DFT results

compound & space group & case & functional & remark & result \\
\hline
the aqueous cleavage of the Ge-H bond of GeH2(GeH3)-H (a cluster model of germanium) by NH2O⁻ & - & 3 further explicit waters, etchant at 1 mol/L, associative path & ωB97M-V/SMD//B3LYP-D4 & this method missed its lab check & Gibbs energy of the reactant complex relative to the separated reactants (25 °C) 25.9 kJ/mol; Gibbs energy of the first transition state relative to the separated reactants (Ge-O forms and H transfer, 25 °C) 81.3 kJ/mol; Gibbs energy of the first intermediate relative to the separated reactants (adduct, 25 °C) 78.8 kJ/mol; Gibbs energy of the second intermediate relative to the separated reactants (with the bond broken and a new group on the center, 25 °C) 108.8 kJ/mol; Gibbs energy of the third transition state relative to the separated reactants (H transfer, 25 °C) 119.9 kJ/mol; Gibbs energy of the product complex relative to the separated reactants (25 °C) 21.6 kJ/mol \\
I atom transfer from adsorbed CH₃I to the Al-terminated NiAl(100) surface, leaving CH₃* & - & - & harmonic transition-state theory on r²SCAN+rVV10//rev-vdW-DF2 & the same calculation in rev-vdW-DF2 missed its lab check on barriers & log10 of the forward rate constant in s⁻¹ (200 °C) 9.8; log10 of the forward rate constant in s⁻¹ (300 °C) 10.3; log10 of the forward rate constant in s⁻¹ (400 °C) 10.6; log10 of the backward rate constant in s⁻¹ (300 °C, per site at unit coverages) -12.8; log10 of the reaction probability per collision from the gas (300 °C) 0.0 \\
the gas-phase oxidative addition Ru(PhEt) + H2S → RuH(PhEt)(SH) & - & PhEt: ethylbenzene & transition-state theory with Eckart tunneling on PW6B95-D3(BJ)//ωB97X-D3(BJ) (ωB97X-V for some structures) & the same calculation in ωB97M-V missed its lab check on rates; in ωB97M-V at 300 °C it's limited by collisions, so only an upper bound; needs a change of spin, so may be far slower; overstated, as the saddle lies below the reactants; may be far slower at low pressure & log10 of the rate constant in cm³ molecule⁻¹ s⁻¹ (100 °C, triplet path, high-pressure limit) -9.4; log10 of the rate constant in cm³ molecule⁻¹ s⁻¹ (200 °C, triplet path, high-pressure limit) -9.3; log10 of the rate constant in cm³ molecule⁻¹ s⁻¹ (300 °C, triplet path, high-pressure limit) -9.3; log10 of the rate constant in cm³ molecule⁻¹ s⁻¹ (400 °C, triplet path, high-pressure limit) -9.3 \\
*Mo(NH₃)(PF₃)₃ → *Mo(PF₃)₃ + *NH₃ on β-Mo₂N(001) (Mo/N-terminated) & - & - & harmonic transition-state theory on r²SCAN+rVV10//rev-vdW-DF2 & the same calculation in rev-vdW-DF2 missed its lab check on barriers & log10 of the forward rate constant in s⁻¹ (200 °C) 13.0; log10 of the forward rate constant in s⁻¹ (300 °C) 13.1; log10 of the forward rate constant in s⁻¹ (400 °C) 13.1 \\
oxidation of the Si–H bond in the silicon cluster model SiH₂(SiH₃)–H by peracetic acid in water & - & 3 further explicit waters, etchant at 1 mol/L, one-step oxidation & ωB97M-V/SMD//B3LYP-D4 & this method missed its lab check & electronic energy of the reactant complex relative to the separated reactants -24.4 kJ/mol; electronic energy of the transition state relative to the separated reactants (Si-O forms, H-O forms, Si-H breaks, O-O breaks and H transfer) 94.2 kJ/mol; electronic energy of the product complex relative to the separated reactants -454.2 kJ/mol \\
clean (111) surface of aluminum & - & surface Al atom (bonded to 9 Al, and to O of the adsorbate; 0.1 Å above the adsorbate-free surface's top heavy atom; one of 2 alike) beside reacted CO2 (split into O (on Al) and CO (on Al)), coverage 0.91 per nm² & r²SCAN+rVV10 & other products may be lower & shortest bond length Al-Al 2.76 Å; longest bond length Al-Al 2.95 Å; bond length Al-O (to the adsorbate) 1.83 Å \\
Si & Fd-3m & interstitial La at the perfect screw dislocation, Burgers vector 1/2⟨110⟩, line along ⟨110⟩, core structure: glide set, reconstructed with a double period, one defect per 15.4 Å of line & DFT-r2SCAN & this method missed its lab check; the clean core has a lower form, which was corrected for & binding energy to the dislocation (positive if they attract, Fermi level 0.21 eV above the valence band) 3.49 eV; binding energy to the dislocation (positive if they attract, Fermi level 0.57 eV above the valence band) 3.50 eV \\
regular Si atom (as a self-trapping site) near the interface of HfO2/nitrided SiO2 on Si(001) & - & 1.2 Å into the amorphous SiO2 from interface 2, the first interface of SiO2 with HfO2, at a site bonded to 4 O, Fermi level at the VBM of Si & DFT-HSE06 & one site in one model; not checked against measurements & formation energy from the neutral site as built (charge 0) 0.00 eV \\
ZrO₂(1̄11) (monoclinic, hydroxylated, bridging OH at 4.5 nm⁻²) & - & C atom (in C10H10ClHf; bonded to H, 2 C and Hf; one of 10 alike) of reacted HfCp2Cl2 (split into C10H10ClHf (on O) and Cl (on Zr)), coverage 0.75 per nm² & PBEsol ΔSCF on r²SCAN+rVV10 geometries & not checked against measurements; other products may be lower & core-level C 1s binding-energy shift (relative to C bonded to H, 2 C and Hf in gaseous HfCp2Cl2) -0.63 eV \\
non-crystalline InGaZnO₄ carrying 6.9 OH per nm² of surface & - & N atom (in C4H13N2OTi; bonded to 2 C and Ti, and to Ga of the surface) of the adsorbed product of the step O-Ti(NMe2)3* + H2O → O-Ti(NMe2)2(OH)* + HNMe2 (earlier: Ti(NMe2)4 binds at O-H and loses NMe2 as HNMe2), coverage 0.86 per nm² & PBEsol ΔSCF on r²SCAN+rVV10 geometries & not checked against measurements; one small patch, and a learned potential made the glass; the surface is metastable, as it has a lower form; the product may have lower forms & core-level N 1s binding-energy shift (relative to N bonded to 2 C and Ti in gaseous Ti(NMe2)4) 0.36 eV \\
Zr-doped Zn₂SnO₄ (P₄₁₂₂), 6.25% Zr_Zn, 1.5×10²¹ cm⁻³ & - & periodic array of neutral dopants, site beside 6 O, at the undoped r2SCAN lattice, site symmetry 2, no spin-orbit coupling & DFT-r2SCAN & the same calculation in HSE06 missed its lab check; another form is close in energy, and other methods may prefer it & calculated change in the band gap (undoped host with as many electrons in jellium) -0.042 eV; rise of the absorption edge (undoped host with as many electrons in jellium) 1.892 eV; optical effective mass (undoped host with as many electrons in jellium) 0.586 m_e; unscreened plasma energy (undoped host with as many electrons in jellium) 2.70 eV \\
sinoite (disilicon dinitride oxide) & - & Ca in an interstitial position (Caᵢ), in the lowest form on its migration path & DFT-PBEsol & not checked against measurements & lowest principal value of the elastic dipole (positive if it expands the crystal) (charge +2, Fermi level at the valence band top) -4.5 eV; middle principal value of the elastic dipole (positive if it expands the crystal) (charge +2, Fermi level at the valence band top) -2.4 eV; highest principal value of the elastic dipole (positive if it expands the crystal) (charge +2, Fermi level at the valence band top) 3.2 eV \\
SiH₂(CH₃)-H in aqueous solution & - & before any attack on the bond shown by the dash & B3LYP-D4/C-PCM & - & Si-H distance (bond to the leaving group) 1.488 Å \\
otherwise clean AlAs(110) & - & reaction H* + H* → H2(g) (recombinative desorption) at two bonded surface atoms (Al-H and As-H), 1.36 nm² cell & r²SCAN+rVV10 & this method missed its lab check on barriers; a higher saddle may lie on the way & activation barrier 1.15 eV; reverse barrier (from the adsorbed products) 1.03 eV \\
clean AlAs(001)-c(4×4)β surface & - & neutral Sb atom on As's site, 1.28 nm² cell & RPBE//r²SCAN+rVV10 & r2SCAN+rVV10 missed its lab check & segregation energy from the eighth atomic layer to the top atomic layer (negative if favourable) -1.03 eV; segregation energy from the eighth atomic layer to the second atomic layer (a fourfold site next to two anions) (negative if favourable) -0.50 eV; segregation energy from the eighth atomic layer to the second atomic layer (a threefold site next to one anion) (negative if favourable) -0.57 eV; segregation energy from the eighth atomic layer to the fourth atomic layer (negative if favourable) -0.18 eV; segregation energy from the eighth atomic layer to the sixth atomic layer (negative if favourable) 0.02 eV \\
Si on Se's site in free-standing monolayer GaSe & - & - & r²SCAN+rVV10 & - & most stable charge with Fermi level in mid gap 0.00 e \\
reaction Ti(CH3)(NH2)Cp2* + H* → Ti(NH2)Cp2* + CH4* on N/Ti-terminated TiN(100) & - & - & r²SCAN+rVV10//rev-vdW-DF2 & this method puts whole depositions too far uphill & reaction energy (each species adsorbed separately) -1.61 eV \\
monoclinic Al₇BN₈ & Cm & Cr at the Al position (Cr(Al)), an ordered alloy, on the 4b site with 4 N neighbours at a mean 1.90 Å, in the growth that favours it most, with chemical potentials relative to the elements of 0 eV for Cr and -1.51 eV for Al & r²SCAN with HSE06 band edges & the host itself is unstable; the chemical potentials are unsure; not checked against measurements & formation energy with Fermi level at valence band top (charge +2) -2.63 eV; formation energy with Fermi level at valence band top (charge +1) -1.39 eV; formation energy with Fermi level at valence band top (charge 0) 1.41 eV; formation energy with Fermi level at valence band top (charge -1) 5.01 eV; formation energy with Fermi level at valence band top (charge -2) 9.57 eV; formation energy with Fermi level in mid gap 1.15 eV \\
a 5-atom W cluster on hydroxylated monoclinic HfO2(-111), with 2.3 terminal OH and 2.3 bridging OH per nm² & - & unreacted with the surface & r²SCAN+rVV10 & this method missed its lab check; rests on an intact structure that is metastable against reacting with the surface; the flat form isn't level & energy of the heaped or upright form less the flat-lying form -2.37 eV \\
orthorhombic iridium monosilicide & Pnma & vacancy-assisted Ca migration, on Si's site, paired with a vacancy of Si, axes b < a < c & RPBE on r²SCAN geometries & not checked against measurements; may not be converged with the cell's size; the host rearranges differently round the pair and the lone vacancy & solute-vacancy binding energy (positive if they attract) 1.66 eV \\
inward diffusion of F at the stepped Ir(211) surface & - & the most weakly bound atom of an adsorbed layer of 9.6 F atoms/nm² (7 per cell), with the others left on the surface, from its most stable site up to 2.15 Å deep to that 2.15 to 4.3 Å deep & RPBE + harmonic transition-state theory on rescaled rev-vdW-DF2 geometries and vibrations & not checked against measurements; metastable, as a structure with a displaced host atom lies over 1 eV lower; a lower minimum on the outer side makes the barrier from there higher; the saddle leads to a state with a displaced host atom & log10 of the rate constant in s⁻¹ (200 °C) 5.7; log10 of the rate constant in s⁻¹ (300 °C) 7.0; log10 of the rate constant in s⁻¹ (400 °C) 8.0 \\
non-crystalline Ga-Zn oxide of metal composition Ga:Zn = 5:1 & - & O atom (bonded to 3 Ga; 3.63 Å from the defect) at an O vacancy holding one H (charge +1; as H on metal; the missing O was bonded to 3 Ga; nearest metals Ga at 1.8 Å, Ga at 2.1 Å, Ga at 2.9 Å, Ga at 3.1 Å and Ga at 3.7 Å) & LAK on r²SCAN geometries & such values missed their lab check; a learned potential made the glass; includes a lasting rearrangement of the glass & quadrupole coupling C_Q of ¹⁷O 4.67 MHz \\
one H atom captured in an O vacancy in a-InSnZnO_x (In:Sn:Zn = 1:1:1) & - & mean over sites, Fermi level at the conduction band minimum, against ½O2 and ½H2 & DD-PBE0 & a learned potential made the glass; not checked against measurements & formation energy (charge +1) 3.25 eV \\
reaction 2 Ni(EtCp)2(g) + 3 Al(CH3)3(g) + 5/2 H2(g) → Ni2Al3(s) + 4 cyclo[C(CHCH3)CHCHCHCH](g) + 9 CH4(g) & - & - & r²SCAN+rVV10//rev-vdW-DF2 & this method missed its lab check, putting depositions too far uphill & electronic reaction energy -5.56 eV; reaction free energy with each gas at 1 bar (200 °C) -8.11 eV; reaction free energy with each gas at 1 bar (300 °C) -8.68 eV; reaction free energy with each gas at 1 bar (400 °C) -9.22 eV \\